Simulation summary

When an O atom (neighbours Ga at 1.83 Å (which has 5 O), Zn at 1.90 Å (4 O), Zn at 1.91 Å (4 O)) in amorphous InGaZnO4 with a low mass density of 5.53 g cm⁻³ (quenched structure 7, no defects, broadening of 1 eV, energy axis shifted so the ZnO peak matches experiment) is calculated with r2SCAN with a full core hole (remark: such values missed their lab check; a learned potential made the glass), the onset of the O K-edge absorption (where the cross-section reaches 0.25 Mb) is 532.14 eV, the centroid of the O K-edge absorption (over 528 to 548 eV) is 538.83 eV, the peak energy of the O K-edge absorption (1st of 3 peaks) is 534.4 eV, the peak energy of the O K-edge absorption (2nd of 3 peaks) is 536.5 eV and the peak energy of the O K-edge absorption (3rd of 3 peaks) is 541.4 eV.